DFT results

compound; symmetry; case; functional; computed direct band gap [eV]; experimental value
Pb4AsI5; C2/m, No. 12; -; DFT-r2SCAN; 1.097; -
beta-beryllium monoxide; -; uniaxial strain ∥ [001]: +0.5%; DFT-HSE06; 9.110; unstrained BeO (P63mc): band gap = 10.5 eV (300 K, average over anisotropy)
CsCl2; C2/m; -; GW (G0W0 from r²SCAN); 4.903; -
SnZnCu2Se3S; Cm, No. 8; -; r²SCAN0; 1.745; Cu2ZnSn(S0.25Se0.75)4 (alloy, kesterite, I-4): optical gap = 1.1 eV (film, solar cell absorber, S/(S+Se) ratio by EDS, external quantum efficiency)
Cs3F2Br; P-3m1, No. 164; -; DFT (LDA); 3.800; -
H2As2ZrO6; P-3m1, No. 164; -; r²SCAN+D3(BJ); 4.887; -
Al3GaAs4; P-43m, No. 215; (001) biaxial strain, ε = -1.5%; optB86b-vdW; 1.259; unstrained Ga0.25Al0.75As (alloy, F-43m): smallest direct gap = 2.42 eV (300 K, Schottky barrier photoresponse)
TlCs4Br5; I4, No. 79; (001) biaxial strain, ε = -0.5%; DFT (LDA); 3.596; -
In3Se2SF3; R32, No. 155; -; DFT-HSE06; 2.229; -
RhNa2CsCl6; R-3, No. 148; under an applied pressure of 4 GPa; DFT-r2SCAN; 2.397; -
Au3La3SbAs2H3; R3, No. 146; -; r²SCAN0; 1.778; -
OsSrK2O6; Fm-3m, No. 225; -; DFT-HSE06; 2.166; -